Calculated properties

SbTaBr₈ in P2/m, monoclinic by r²SCAN+D3(BJ)-ATM → calculated electronic band gap 0.48 eV